First-principles data

## orthorhombic tricopper germanide, (001) surface plane, 4.5 Å film
DFT-PBEsol results
remark: doubtful
DOS within ~0.2 eV of E_F: 0.349 states/eV per atom

## HfPtNiZn [I4̄m2, tetragonal], (100) surface plane, 5.9 Å film
DFT-HSE06 results
DOS within ~0.2 eV of E_F: 0.533 states/eV per atom

## Sr₂Ag₂NiO₂Se₂ [I4/mmm, tetragonal], (100) surface plane, 4.0 Å film
PBEsol+SOC results
DOS within ~0.2 eV of E_F: 0.391 states/eV per atom
largest single-site spin moment (m_max): 1.182 μB
max. abs. orbital moment on a single atom: 0.132 μB

## CaY2Ru [P4/mmm], (110) surface, 12.0 Å film
DFT (LDA) results
remark: doubtful
DOS within ~0.2 eV of E_F: 0.951 states/eV per atom

## Mo3CoNi2Si3 [Imm2], (010) surface, 6.1 Å film
DFT-r2SCAN results
DOS within ~0.2 eV of E_F: 0.638 states/eV per atom

## Co₂AgCu [R3̄m, rhombohedral], (112̄0) surface plane, 5.2 Å film
DFT-HSE06 results
DOS within ~0.2 eV of E_F: 0.282 states/eV per atom
spin polarisation in the vicinity of the Fermi level: -12.67 %
largest single-site spin moment (m_max): 2.083 μB

## Zr₃C₂ [R3̄m, rhombohedral], (112̄0) surface plane, 8.3 Å film
DFT (LDA) results
DOS within ~0.2 eV of E_F: 0.621 states/eV per atom

## Ni₃Sb₂As₂ [P2₁/c, monoclinic], (010) surface plane, 9.5 Å film
HISS results
DOS within ~0.2 eV of E_F: 0.362 states/eV per atom

## Pt₂Pd₃Zn₂, film with its surfaces parallel to the (100) planes, about 13 Å thick (on the ordered crystal's own axes), with Ni for the outermost Pd
vdW-DF-cx results
remark: doubtful: the average over energy may be far from the value at the Fermi level itself, and can even change the other way
DOS within ~0.2 eV of E_F: 0.866 states/eV per atom

## TaNbC₂ [R3m, rhombohedral], (112̄0) surface plane, 4.6 Å film
N12 results
DOS within ~0.2 eV of E_F: 0.511 states/eV per atom

## Nb₄InC₂Bi [P6̄m2, hexagonal], (112̄0) surface plane, 4.9 Å film
DFT-r2SCAN results
DOS within ~0.2 eV of E_F: 0.589 states/eV per atom

## BaAg₂InSe₄ [I4̄2m, tetragonal], (100) surface plane, 7.2 Å film
r2SCAN+D3(BJ)-ATM+SOC results
DOS within ~0.2 eV of E_F: 0.780 states/eV per atom